| compound | space group | case | theory | remark | result |
|---|---|---|---|---|---|
| amorphous gallium-zinc oxide (1:2 Ga:Zn) | - | Zn atom (bonded to 4 O at 1.86 to 2.05 Å), non-defective cell, melt-quench realization 5 | r2SCAN | such values missed their lab check; a learned potential made the glass; the sign means little, as η is near 1 | QCC C_Q for Zn-67 21.0 MHz; η (EFG) 0.91 |
| Ta2N | P-31m, No. 162 | Os(Ta) center, element-rich limits at μi = μi(pure element) or where a vacancy formation energy reaches zero, other compounds neglected | PBEsol on r2SCAN geometries | not checked against measurements | solution energy of Os under Ta-rich conditions, relative to bulk Os 2.83 eV; solution energy of Os under N-rich conditions, relative to bulk Os 1.24 eV |
| defect complex of an oxygen vacancy and an added fluorine atom near the a-La2O3/a-SiO2 heterointerface | - | in the amorphous La2O3, 1.8 Å away from interface 1 | HSE06 | one site in one model; not checked against measurements | Eb(F) at constant q = 0 (vs. free F atom, Eb > 0 means bound) 7.12 eV |
| Hf | P6_3/mmc, No. 194 | Cl(i) migration, highest-D direction, (001) in-plane, exposed to HCl and H2 each at 1 bar, Henrian behavior and no compound precipitation assumed | r2SCAN+rVV10 + harmonic transition-state theory on rescaled r2SCAN geometries and vibrations | not checked against measurements | log₁₀[Φ/(atoms m⁻¹ s⁻¹)] at 100 °C -11.2; log₁₀[Φ/(atoms m⁻¹ s⁻¹)] at 400 °C 1.5; log₁₀[Φ/(atoms m⁻¹ s⁻¹)] at 800 °C 7.6 |
| hydroxylated tetragonal SrTiO3(001) (SrO termination, reconstructed) with Sr-Sr bridging OH and lattice OH, after adsorbing 3.3 HCl per nm² | - | lateral cell area of 1.21 nm² | r2SCAN+rVV10 | a rebuilt layer, which a real surface needn't reach | ΔV_vac relative to the unmodified surface, referenced to the bulk-like potential in the slab interior 1.46 eV |
| wurtzite ZnO | P63mc | Cu on Zn's site next to In on Zn's site, charge +1, spin 1/2, about C1 symmetry, nucleus: Zn with 4 O at 1.94 to 2.00 Å, 3.34 Å from the atom with the most spin | PBEsol on HSE06 geometries | the sign means little, as η is near 1 | ⁶⁷Zn quadrupolar coupling constant CQ 6.94 MHz |
| clean Si-Co-Si trilayer-terminated CoSi2(111) | - | C atom (bonded to 3 H and N) of intact adsorbed HNEtMe, coverage 0.91 × 10¹⁴ cm⁻² | PBEsol ΔSCF on r2SCAN+rVV10 geometries | not checked against measurements | core-level C 1s binding-energy shift (relative to C bonded to 3 H and N in gaseous HNEtMe, after adding the adsorbate-free surface's work function) -0.15 eV |
| wurtzite AlN | P63mc | S on N's site next to Zn on Al's site, charge +1, spin 1/2, about Cs symmetry, nucleus: Zn with 3 N at 1.91 to 2.14 Å and 1 S at 2.23 Å, part of the defect, 2.14 Å from the atom with the most spin | DD-PBE0 on HSE06 geometries | the sign means little, as η is near 1 | ⁶⁷Zn quadrupolar coupling constant CQ -45.0 MHz |
| reaction Rh(CH2CHCHCH2)(Cp)* → Rh(Cp)* + CH2CHCHCH2* on Rh(111) precovered with 7.6 CO per nm² | - | simulation cell of 1.57 nm² in the surface plane | harmonic transition-state theory on optB88-vdW//rev-vdW-DF2 | the same calculation in rev-vdW-DF2 missed its lab check on clean surfaces' barriers; an adsorbate's ring lies on the surface, and has nearly left its metal; a lower path may have been missed; DFT didn't follow the whole path; may be too fast, as any rise to the separated fragments isn't counted | log10 k_fwd (s⁻¹) at 200 °C 2.7; log10 k_fwd (s⁻¹) at 300 °C 4.4; log10 k_fwd (s⁻¹) at 400 °C 5.7 |
| Si–Ge bond scission in aqueous SiH2(OH)-GeH3, a molecular model of SiGe, by H2O with the aid of H3PO4 | - | 1 M etchant, +3 explicit H2O, direct reaction, no adduct formed | PBE0-D3(BJ)/SMD//B3LYP-D4 | this method missed its lab check | G(reactant complex) − G(separated reactants) at 25 °C 13.6 kJ/mol; Gibbs energy of the first transition state relative to the separated reactants (Si-O forms, Si-Ge breaks and 2 H transfers, 25 °C) 97.0 kJ/mol; G_rel of the intermediate after bond scission and attachment of a new group to the center (25 °C, reference: separated reactants) 69.4 kJ/mol; Gibbs free energy of the product complex relative to the separated reactants at 25 °C -53.6 kJ/mol |
| polar-oriented GaN with SiO2 overlayers | - | N atom (bonded to 1 Si at 1.77 Å and 3 Ga at 1.94 to 2.00 Å; bonded to the added Si; 1.5 Å into the GaN from the interface at the Ga face (0001) of GaN) at a Ga dangling bond (backed by three N) with Si in place of the Ga (charge +1; spin moment 1 μB; 0.8 Å into the GaN from the interface at the Ga face (0001) of GaN) in a stack | r2SCAN ΔSCF on HSE06 geometries | atoms' shifts narrowly missed their lab check; one small model of the interface; the mean of any spin-split line | ΔBE(N 1s) vs. the interior average of defect-free GaN 0.64 eV |
| amorphous gallium-zinc oxide (1:5 Ga:Zn) | - | O atom (neighbours Ga at 1.85 Å (which has 4 O), Zn at 1.94 Å (4 O), Zn at 1.99 Å (4 O); 2.36 Å from the defect) at an O vacancy (charge +2; the missing O was bonded to 1 Ga and 2 Zn; nearest metals Zn at 2.0 Å, Zn at 2.7 Å, Ga at 2.7 Å, Zn at 2.8 Å and Zn at 3.0 Å) | r2SCAN with a full core hole | such values missed their lab check; a learned potential made the glass; includes a lasting rearrangement of the glass | shift in the O K-edge absorption threshold with respect to the same atom without the defect -0.13 eV; O K-edge absorption centroid shift relative to the same atom without the defect 0.18 eV |
| ZrSiO4 | I41/amd | vacancy of O, net spin 1 μB at charge -1 and 0 μB at charge -2, in a metastable form at charge -1 | r2SCAN | the spin is unsure; a lower electronic state was found; this method missed its lab check | (2-/-) level relative to the valence band maximum 5.14 eV; (2-/-) level's depth below the conduction band minimum 0.10 eV |
| amorphous LaAlO3 | - | one H2 molecule, at one cell's bottleneck, centred 1.73 Å from the nearest atom of the undisturbed glass, closest contact H to O 1.53 Å, at the transition state | r2SCAN+rVV10 | a learned potential made the glass; bonds of the glass change; for the intact gas, which may also react with the glass; the gas reacts beyond the saddle | overall charge on the molecule by Bader partitioning -0.09 e; bond distance within the molecule 0.800 angstrom; maximum host-atom displacement 0.84 angstrom; glass strain energy 0.56 eV; residual E_strain (gas removed) 0.04 eV |
| ordered Ga0.25Al0.75P | P-43m, No. 215 | Sb(Ga) center, chemically ordered alloy | HSE06 | - | photoluminescence linewidth at 300 K for recombination of a valence-band hole with the defect in charge state +1 0.29 eV |
| gaseous Ti(OMe) | - | name: methoxotitanium | binary-encounter-Bethe (BEB) theory on G0W0 levels//ωB97X-D3(BJ) | not checked against measurements; a ground state's spin is unsure | rate coefficient for ionization by electron impact (Maxwell–Boltzmann distribution, k_BT_e = 2 eV) 1.6e-15 m³/s; rate coefficient for ionization by electron impact (Maxwell–Boltzmann distribution, k_BT_e = 3 eV) 6.9e-15 m³/s; rate coefficient for ionization by electron impact (Maxwell–Boltzmann distribution, k_BT_e = 5 eV) 2.7e-14 m³/s; rate coefficient for ionization by electron impact (Maxwell–Boltzmann distribution, k_BT_e = 10 eV) 9.6e-14 m³/s |
| amorphous In-Ga oxide (In:Ga = 1:2) | - | O atom (bonded to 1 In and 2 Ga; 2.58 Å from the defect) at interstitial H (charge -1; as H on metal; nearest metals In at 1.9 Å, In at 2.0 Å, Ga at 3.2 Å, Ga at 3.2 Å and In at 3.5 Å) | LAK on r2SCAN geometries | such values missed their lab check; a learned potential made the glass; usually not the lowest form at this charge; includes a lasting rearrangement of the glass | C_Q(¹⁷O) 4.54 MHz |
| ZrSi2 | Cmcm, No. 63 | C49 phase (c < a < b setting), uniaxial tension along [001], lateral stresses relaxed | r2SCAN | - | lateral strain in the [100] direction at 1% elongation -0.2 %; lateral strain in the [100] direction at 2.5% elongation -0.6 %; lateral strain in the [100] direction at 5% elongation -1.1 %; lateral strain in the [100] direction at 7.5% elongation -1.6 % |
| exchange reaction Co(CH2CHCH2)(CO)3(g) + Al(CH3)3(g) → Co(CH3)(CO)3(g) + Al(CH2CHCH2)(CH3)2(g) | - | - | PW6B95-D3(BJ)//ωB97X-D3(BJ) | not checked against measurements | enthalpy of reaction at 298 K 95.8 kJ/mol |
| aqueous conversion of [Bi(C2H4NO2)(OH)(H2O)3]⁺ (pentagonal pyramidal, singlet, ligand bound by 1 amine N and 1 carboxyl O) to [Bi(C2H4NO2)(OH)(H2O)]⁺ (seesaw, singlet, ligand bound by 1 amine N and 1 carboxyl O) | - | balanced by liquid water; ligand, in any protonation state: glycinate | PBE0-D3(BJ)/SMD//B3LYP-D4 with no outer waters | not checked against measurements | Gibbs energy change under standard-state conditions at 25 °C -3.0 kJ/mol |
| zircon-type HfSiO4 | - | La(Hf)-H(i) associate, charge +2, spin 1, about C1 symmetry, nucleus: Hf with 8 O at 2.03 to 2.30 Å, 2.09 Å from the atom with the most spin | r2SCAN on HSE06 geometries | the defect's images may have set the spin's place | spin density integrated over the atom's Voronoi cell -0.011 electrons |
| amorphous In-Ga-Zn oxide (In:Ga:Zn = 1:2:1) | - | Ga atom (bonded to 4 O; 3.70 Å from the defect) at interstitial H (charge -1; as H on metal; nearest metals Zn at 1.6 Å, Zn at 1.8 Å, Zn at 2.9 Å, In at 3.3 Å and Ga at 3.5 Å) | HSE06 on r2SCAN geometries | such values missed their lab check; a learned potential made the glass; usually not the lowest form at this charge; includes a lasting rearrangement of the glass | ⁷¹Ga quadrupolar coupling constant C_Q -9.9 MHz |
| excess Ag atom in non-crystalline Zn2SiO4 | - | q = +2, EF = Eg/2 above the VBM, average of the lowest-energy sites of all cells | r2SCAN | not checked against measurements; a learned potential made the glass | E_sol (ref. bulk Ag) 1.97 eV; solution energy with a gas-phase Ag atom as reference -0.90 eV |
| 4H-SiC | P6_3mc, No. 186 | C(Si)-Sc(Si) associate, 4H polytype, charge -1, C1 symmetry, local vibrational mode: the highest of 5, mostly of atoms other than the defect's C, in a phonon gap | r2SCAN | its lab check passed, but had no case like this | ¹²C→¹³C isotope shift of the harmonic frequency for the defect's C atom -1.4 cm^-1; harmonic frequency shift on substituting ¹³C for ¹²C at a neighbouring site 1.65 Å from the defect C atom -14.4 cm^-1 |
| Sn_In near the a-Al2O3/a-In3GaZn2O8 interface | - | 2.4 Å into the amorphous In3GaZn2O8 from interface 1, at a site bonded to 5 O, Fermi level at the VBM of amorphous In3GaZn2O8, against grey Sn and tetragonal In | r2SCAN | one site in one model; not checked against measurements | ΔHf (q = +1) -1.26 eV |
| interstitial Fe near the Si(001)/Si4O5N2 interface | - | 0.2 Å into the Si from interface 2, bonded to 1 N + 4 Si at charge +2, bonded to 1 N + 5 Si at charge -1 | HSE06 | one site in one model; shallow levels aren't counted | charge state stable for all Fermi levels in the Si band gap 1 e |
| aqueous conversion of [TaO(C6H8N3O2)(OH)2] (distorted octahedral, singlet, ligand bound by 1 amine N, 1 carboxyl O and 1 ring N, protonated at ring N) to [TaO(C6H9N3O2)(OH)3] (octahedral, singlet, ligand bound by 1 amine N and 1 carboxyl O, protonated at ring N ×2) | - | balanced by liquid water; ligand, in any protonation state: L-histidinate | LC-ωPBE-D3(BJ)/SMD//B3LYP-D4 with no outer waters | not checked against measurements | Gibbs energy change under standard-state conditions at 25 °C 28.4 kJ/mol |
| polar orthorhombic (Pca21) HfO2 with Y on 6.25% of the cation sites and compensating vacancies on 1.56% of the O sites | - | (111) film at +2% biaxial strain, one quasi-random Hf30Y2O63 cell, uniform polarization reversal with oxygen crossing the cation planes, through Pbcm | PBEsol | the same calculation in r2SCAN+rVV10 missed its lab check; real films switch at far lower fields | ideal coercive field from the steepest point of the switching energy profile, forward 20.2 MV/cm; intrinsic coercive field for backward switching, from the steepest slope of the energy path 19.1 MV/cm |
| Hf(CH3O)Cl3 + CH3OH → Hf(CH3O)2Cl2 + HCl (gas-phase protonolysis) | - | - | transition-state theory with Eckart tunneling on CCSD(T)//ωB97X-D3(BJ) | the same calculation in ωB97M-V missed its lab check on rates; its basis overbinds saddles with such heavy atoms, so the barrier is probably too low | base-10 logarithm of the limiting high-pressure rate constant k∞ in cm³ molecule⁻¹ s⁻¹ at 100 °C -14.9; base-10 logarithm of the limiting high-pressure rate constant k∞ in cm³ molecule⁻¹ s⁻¹ at 200 °C -14.7; base-10 logarithm of the limiting high-pressure rate constant k∞ in cm³ molecule⁻¹ s⁻¹ at 300 °C -14.6; base-10 logarithm of the limiting high-pressure rate constant k∞ in cm³ molecule⁻¹ s⁻¹ at 400 °C -14.4 |
| adsorbate-free GaN(10-10) | - | ordered monolayer of the phosphonic acid C7H9O3P (R-PO(OH)2 → RPO3H* + H*, R = benzyl, H* on a surface anion), packing density 4.06 molecules/nm², 2 per supercell | r2SCAN+rVV10 on rev-vdW-DF2 geometries | this kind of calculation missed its lab check; such changes were mostly too negative; protons moved, so the layer isn't quite the equation's product | Φ_coated − Φ_uncoated (step in E_vac at zero band bending) 0.73 eV |
| precursor complex in the gas-phase ligand metathesis of PtH3F3 with AlH3 giving PtH4F2 and AlH2F | - | triplet multiplicity | ωB97X-D3(BJ) | - | Al–F separation for the bond created by the reaction 1.75 angstrom; Mayer bond order of the Al–F bond formed in the reaction 0.83 |
| bixbyite Y2O3 | - | Bi(Y) center, lowest formation energy configuration for each q | HSE06 | not checked against measurements | hydrostatic strain-induced shift in formation energy for charge state q = +2 at ΔV/V = -1.5%, with EF at the valence band maximum -36 meV; hydrostatic strain-induced shift in formation energy for charge state q = +2 at ΔV/V = +1.5%, with EF at the valence band maximum 31 meV; change in defect formation energy at -2% biaxial strain in the (001) plane, most favorable orientation, charge state +2, Fermi level at the VBM 14 meV; change in defect formation energy at +2% biaxial strain in the (001) plane, most favorable orientation, charge state +2, Fermi level at the VBM 152 meV; strain-induced shift in formation energy for the lowest-energy defect orientation, uniaxial stress along [110], -1% strain, q = +2, EF = E_VBM -9 meV; strain-induced shift in formation energy for the lowest-energy defect orientation, uniaxial stress along [110], +1% strain, q = +2, EF = E_VBM 15 meV |